Calculated properties

When an isolated Fe atom adsorbed on the basal plane of single-layer 1T-SnS<sub>2</sub> (including reactions with the surface) is calculated with HSE06+D3(BJ)//r2SCAN+rVV10 (remark: the same calculation in r2SCAN+rVV10 missed its lab check; it reacts with the surface, and a lower structure may well be missing), the −E<sub>ads</sub>, relative to the free atom (positive for stable adsorption) is 2.87 eV.
We ran r2SCAN+rVV10 on a single Zn adatom on monolayer WS<sub>2</sub> (adsorbed without reacting with the surface) (remark: this method missed its lab check) and found that its −E<sub>ads</sub>, relative to the free atom (positive for stable adsorption) is 0.17 eV.
We ran DFT (PBEsol) on a single Nb adatom on monolayer 1T-PtSe2 (including any reaction with the surface) (remark: the same calculation in r2SCAN+rVV10 missed its lab check; an atom lies within the surface; includes a reaction with the surface; the program warned about an electronic state) and found that its −E<sub>ads</sub>, relative to the free atom (positive for stable adsorption) is 6.67 eV.
When a single Mg adatom on bare ZrN(100) (unreacted with the surface) is calculated with RPBE (remark: the same calculation in r2SCAN+rVV10 missed its lab check), the −E<sub>ads</sub>, relative to the free atom (positive for stable adsorption) is 0.60 eV.
When a lone Sb ad-atom on Pt(111) (adsorbed without reacting with the surface) is calculated with DFT (PBEsol) (remark: the same calculation in r2SCAN+rVV10 missed its lab check), the −E<sub>ads</sub>, relative to the free atom (positive for stable adsorption) is 5.14 eV.
When the niobium adatom on graphene (adsorbed without reacting with the surface) is calculated with DFT (PBEsol) (remark: the same calculation in r2SCAN+rVV10 missed its lab check; the program warned about an electronic state), the −E<sub>ads</sub>, relative to the free atom (positive for stable adsorption) is 1.99 eV.
When one Ru atom adsorbed on α-cristobalite SiO<sub>2</sub>(101) with a surface Cl density of 4.9 nm⁻² (adsorbed without reacting with the surface) is calculated with DFT (PBEsol) (remark: the same calculation in r2SCAN+rVV10 missed its lab check; may include a change of the surface itself; rests on an intact structure that is metastable against reacting with the surface), the −E<sub>ads</sub>, relative to the free atom (positive for stable adsorption) is 1.54 eV.
When a single Zn adatom on clean GaN(10-10) (adsorbed without reacting with the surface) is calculated with rev-vdW-DF2 (remark: the same calculation in r2SCAN+rVV10 missed its lab check), the −E<sub>ads</sub>, relative to the free atom (positive for stable adsorption) is 0.84 eV.
We ran r2SCAN+rVV10 on a single In adatom on clean TiC(100) (adsorbed without reacting with the surface) (remark: this method missed its lab check) and found that its −E<sub>ads</sub>, relative to the free atom (positive for stable adsorption) is 2.30 eV.
We ran r2SCAN+rVV10 on a single Nb adatom on Mo(110), with half a layer of O in threefold hollows (2×1) (including any reaction with the surface) (remark: this method missed its lab check; it reacts with the surface, and a lower structure may well be missing) and found that its −E<sub>ads</sub>, relative to the free atom (positive for stable adsorption) is 5.49 eV.